Simulation summary

* La2MnNi3Sn4 in P-4m2, #115: AM05 (remark: not the ground state) net magnetization 0.35 μB per atom
* AgSe2Y in R-3m, #166: SevenNet-0 (machine-learned potential) frequency of the lowest Γ-point optical mode (negative values denote imaginary frequencies) 17.29 1/cm
* monteponite (cadmium(II) oxide): GGA-PBEsol elastic modulus C44 46.26 GPa, Poisson's ratio (Voigt–Reuss–Hill average) 0.351, polycrystalline P-wave velocity 5.063 km/s, polycrystalline transverse sound velocity 2.426 km/s, Debye temperature from elastic wave velocities 345.4 K; vs measured: Debye temperature = 255 K (NaCl structure, diffraction, neutral-atom scattering factors, X-ray Debye-Waller factors)
* FePd3Cu in Cmcm: HISS (remark: doubtful: it relaxed to a cell whose proportions differ from the given one's by over 8%) theoretical bandgap energy 0.00 eV
* Ga2NiPtZr8 in P422, #89: GGA-PBEsol bulk modulus K 126 GPa
* C13H10N4O5 in C2: LDA (remark: doubtful) average electron effective mass 3.57 m₀
* C3Ge6Si5 in Cm, #8: r²SCAN d_min(Si–first shell) 1.912 angstrom, maximum first-shell Si–neighbour separation r_max 2.350 angstrom
* Cu3Mg2O6Sb in R-3c, #167, -1.6% biaxial strain in the (10-10) plane: GGA-PBEsol theoretical minimum direct band gap 1.176 eV